DFT results

Calculations on RbAgPuTeSe2 (P21/m, no. 11) with r2SCAN+rVV10 yield a calculated electronic band gap E_g with SOC included of 0.00 eV.
Calculations on La5AgAu4 (P4/mmm) with DFT-r2SCAN yield a calculated electronic band gap E_g with SOC included of 0.00 eV.
With DFT-HSE06, we obtain for silver indium selenide (P3m1, no. 156) a calculated electronic band gap E_g with SOC included of 0.00 eV. Experimentally, AgInSe2 (chalcopyrite, I-42d) has a band gap of 1.23 eV.
Calculations on Sr2Au6AlSi (R-3m, no. 166) with DFT-r2SCAN yield a calculated electronic band gap E_g with SOC included of 0.00 eV.
Calculations on Bi2CoPd3O8 (P-1, no. 2) with r2SCAN+U yield a calculated electronic band gap E_g with SOC included of 0.00 eV.
Calculations on Bi2Te3-type indium(III) telluride with DFT-HSE06 yield a calculated electronic band gap E_g with SOC included of 0.00 eV. In the lab, In2Te3 (high-temperature, sphalerite, F-43m) shows a band gap of 1.04 eV (298 K).
With DFT-r2SCAN, we obtain for HfZr2 (P6/mmm, no. 191) a calculated electronic band gap E_g with SOC included of 0.00 eV. Experiment gives HfZr2 (phase not stated) a band gap of 0 eV (a metal, no gap).
Calculations on Hf2Pt2In (P4/mbm, no. 127) with DFT-r2SCAN yield a calculated electronic band gap E_g with SOC included of 0.00 eV.
Calculations on MnRh5Ir2 (I4/mmm, no. 139) with DFT-r2SCAN yield a calculated electronic band gap E_g with SOC included of 0.00 eV.
With DFT-r2SCAN, we obtain for Ba6RhPtAg (P-31c, no. 163) a calculated electronic band gap E_g with SOC included of 0.00 eV.
With DFT-r2SCAN, we obtain for Y2Pt3Si2 (Pbam, no. 55) a calculated electronic band gap E_g with SOC included of 0.00 eV.
Calculations on TaVPd (P4/nmm, no. 129) with DFT-r2SCAN yield a calculated electronic band gap E_g with SOC included of 0.00 eV.
Calculations on Pu2NiSb4 (P-4m2, no. 115) with r2SCAN+rVV10 yield a calculated electronic band gap E_g with SOC included of 0.00 eV.
Calculations on ZrTaZn4 (F-43m, no. 216) with DFT-r2SCAN yield a calculated electronic band gap E_g with SOC included of 0.00 eV.
Calculations on LaPtGe2 (Cmcm, no. 63) with DFT-r2SCAN yield a calculated electronic band gap E_g with SOC included of 0.00 eV.
With DFT-r2SCAN, we obtain for Hf4GaBi (I422) a calculated electronic band gap E_g with SOC included of 0.00 eV.